Calculated properties

- B20 CoSi (space group P213), (110) surface, no spin: DFT-PBEsol E_surf 2.36 J/m^2
- ε-iron monosilicide (space group No. 198), (221) facet, without spin polarization: DFT-r2SCAN (remark: may be polar) E_surf 2.93 J/m^2
- tetragonal Ag2BeSiO4 (space group No. 82), (123) facet: DFT-r2SCAN (remark: may be polar) E_surf 0.91 J/m^2
- LuNiRu (space group Imma), (011) surface, no spin: DFT-r2SCAN E_surf 2.02 J/m^2
- orthorhombic FeAl6 (space group No. 63), (100) facet, without spin polarization: DFT-r2SCAN E_surf 1.30 J/m^2
- Cu2ZnTiSe4 (space group Pmn21), (120) surface: DFT-r2SCAN E_surf 0.25 J/m^2
- monoclinic Zr5N2 (space group No. 15), (21-1) facet: DFT-r2SCAN E_surf 2.05 J/m^2
- Ba4CaCu2O6(CO3) (space group Amm2), (011) surface: r2SCAN+U+rVV10 (remark: may be polar) E_surf 1.02 J/m^2
- monoclinic gallium sesquisulfide (space group No. 9), (110) facet: DFT-r2SCAN (remark: may be polar) E_surf 0.53 J/m^2
- NaPb2Se3 (space group Immm), (010) surface: r2SCAN+rVV10 E_surf 0.39 J/m^2
- hexagonal dizirconium silicide (space group No. 189), (11-21) facet: DFT-r2SCAN E_surf 1.88 J/m^2
- RbLi6TaO6 (space group R-3m), (10-11) surface: DFT-r2SCAN (remark: may be polar) E_surf 0.97 J/m^2